DFT results

Task: estimate the N12 result for a (100)-oriented orthorhombic Zn2CdMg2Se5 surface (space group Imm2, #44) (8.2 Å slab).
Answer: calculated E_gap 2.15 eV

Task: estimate the HSE06+D3(BJ) result for PdV2Te6 (space group C2/m).
Answer: calculated E_gap 0.00 eV

Q: What does r2SCAN+D3(BJ)-ATM give for a (110)-oriented tetragonal ZnRu5Nb4 surface (space group P4/mmm, #123) (8.9 Å slab)?
A: The calculated E_gap is 0.00 eV.

Task: estimate the HSE06 result for a (100)-oriented tetragonal Ga4Ca surface (space group I4/mmm, #139) (8.6 Å slab).
Answer: calculated E_gap 0.00 eV

Q: What does HISS give for a (10-11)-oriented hexagonal Ni6MgGe6 surface (space group P6/mmm, #191) (11.4 Å slab)?
A: The calculated E_gap is 0.00 eV.

Q: What does HSEsol give for a (10-10)-oriented hexagonal CuNiSr2 surface (space group P63/mmc, #194) (3.6 Å slab)?
A: The calculated E_gap is 0.00 eV.

Q: What does HSE06 give for a two-dimensional crystal of monoclinic MoTaS3Te (space group P2/m, #10) (1L)?
A: The calculated E_gap is 0.00 eV.

Task: estimate the HISS result for the (110) surface of Nb3Ru4Al (space group P4/mmm) (4.3 Å film).
Answer: calculated E_gap 0.00 eV

Task: estimate the HSE06 result for a (110)-oriented monoclinic FeRuP4 surface (space group P2/m, #10) (9.7 Å slab).
Answer: calculated E_gap 0.23 eV

Task: estimate the r2SCAN result for a (11-20)-oriented rhombohedral HfTeH2 surface (space group R3m, #160) (10.6 Å slab).
Answer: calculated E_gap 1.24 eV

Task: estimate the HSE06 result for the (11-20) surface of Cd2Zn3S3Se2 (space group R3m) (4.0 Å film).
Answer: calculated E_gap 3.30 eV

Task: estimate the HISS result for monoclinic HgMgS2 (space group Cm, #8).
Answer: calculated E_gap 2.83 eV

Task: estimate the GW (G0W0 from r2SCAN) result for monoclinic TeAsI (space group P21/m, #11).
Answer: calculated E_gap 1.40 eV

Q: What does BLYP give for the (110) surface of Ti4AuZn (space group P4/mmm) (6.4 Å film)?
A: The calculated E_gap is 0.00 eV.

Task: estimate the r2SCAN-L result for Ti2Pd5 (space group C2/c).
Answer: calculated E_gap 0.00 eV

Task: estimate the HSE12s result for a (001)-oriented orthorhombic Cu3Ni surface (space group Pmmn, #59) (17.2 Å slab).
Answer: calculated E_gap 0.00 eV
When bulk Cu0.75Ni0.25 (alloy, Fm-3m) is measured, the band gap is 0 eV (metallic, no gap).